We ran PBE+U on EuZnS2 in Pnma and found that its largest local spin magnetic moment μ_spin is 6.730 μB.

When Hf2Ti2CrC5 in R-3m is calculated with PET-OMat-S (machine-learned potential), the mean atomic volume is 10.8 A^3/atom.

We ran GGA-PBEsol on Cd2ZnTe3 in Imm2, No. 44 (uniaxial [001] strain of +1.5%) and found that its lowest zone-center optical phonon frequency (negative if imaginary) is 36.11 cm-1.

When Pb4GeSe3Te2 in Cm, No. 8 is calculated with HSE, the calculated band gap is 0.77 eV.

We ran r²SCAN+D3(BJ) on an atomically thin sheet of ordered AlTe0.25Se0.25S0.5 (remark: doubtful) and found that its EA is 3.79 eV.

When Pb2BiNbO6 in I4/m is calculated with r²SCAN, the electron effective mass is 0.41 m₀.

We ran GGA-PBE on VZr in Pm-3m, No. 221 (uniaxial [001] strain of +1.2%) and found that its electronic density of states near the Fermi level (within about 0.4 eV) is 1.131 states/eV per atom and its largest local spin magnetic moment μ_spin is 2.661 μB.

When ordered Hf0.5Zr0.25Ti0.25O2 in P2, No. 3 is calculated with GGA-PBE, the calculated band gap is 3.00 eV.

When ScHO2 in Cmc21, No. 36 (at p = 6 GPa) is calculated with rev-vdW-DF2 (remark: without LO-TO splitting), the highest phonon wavenumber at q = 0 (without LO–TO splitting) is 2813 cm-1.

We ran r²SCAN on Sc2InBN4 in R-3m, No. 166 and found that its electron effective mass is 0.61 m₀.

We ran GGA-PBEsol on a sheet of NbMoSe2Te2 (+3% biaxial strain in its plane) and found that its electronic density of states near the Fermi level (within about 0.2 eV) is 0.513 states/eV per atom, its total energy per atom referenced to zero strain is 15.78 meV atom⁻¹ and its avg. in-plane σ_2D (tension > 0) is 2.467 N/m.

When an atomically thin sheet of ordered GeSe0.5Te0.5 (biaxial strain ε_∥ = +1%) is calculated with HSE06@PBE, the EA is 3.45 eV.